DFT results

non-crystalline HfO2 with 6.7 surface OH groups per square nanometer, reaction Hf(NMe2)4 → HfC8H24N4(H)* (in which the surface's O-H bond parts, with what it took from the surface in brackets; Hf(NMe2)4 = tetrakis(dimethylamido)hafnium) at a full inhibitor layer of 1,2-ethanedithiol (bound by ethanedithiol + OH* → C2H5S2* + H2O; 3.3 per nm²), less one molecule per cell,, 1.19 nm² cell by ωB97M-V//r²SCAN+rVV10 (remark: not checked against measurements; from a constrained structure, not a true saddle; one patch of a glass that a learned potential made) → TS energy relative to separated reactants -1.38 eV
bare Cu(111) surface, reaction AlH3(NMe3) → AlH2(NMe3)* + H* (AlH3(NMe3) = trihydrido(trimethylamine)aluminium) at a full inhibitor layer of aniline (bound by aniline → C6H6N* + ½ H2; 5.4 per nm²), 1.48 nm² cell by optB88-vdW//r²SCAN+rVV10 (remark: not checked against measurements; a lower path may exist; from a constrained structure, not a true saddle) → TS energy relative to separated reactants 3.33 eV, barrier height measured from the adsorbed state 3.77 eV